Simulation summary

Within GGA-PBEsol, FeK2Se2 (Ibam, #72) is found to have a Voigt–Reuss–Hill shear modulus of 10.96 GPa, a VRH Young's modulus of 28.66 GPa, a largest single-site spin moment (m_max) of 3.225 μ_B, a Poisson's ratio νH in the Hill approximation of 0.307, a vL (polycrystal) of 3.371 km/s and a transverse acoustic velocity vT in polycrystalline form of 1.779 km/s.
Within PET-OMat-S (machine-learned potential), Pt5Eu (P6/mmm, #191) is found to have a Voigt–Reuss–Hill shear modulus of 70.29 GPa, a VRH Young's modulus of 184.4 GPa, a stiffness matrix element C11 of 231.9 GPa, a stiffness matrix element C12 of 107.7 GPa, a stiffness matrix element C13 of 120.2 GPa and a stiffness matrix element C33 of 334.0 GPa.